Computed values

r²SCAN on r²SCAN+rVV10 geometries predicts that a surface Mo atom (bonded to 10 Mo, and to Mo of the adsorbate; level with the adsorbate-free surface's top heavy atom) beside intact adsorbed Mo(NMe2)4 on bare Mo(110) (coverage 0.89 per nm²) (remark: partly dissociated, with a bond stretched by over 18%) has a ground-state Bader charge of Mo of 0.03 e and a net Bader charge of the core-ionized molybdenum atom, core-hole charge included of -0.44 e.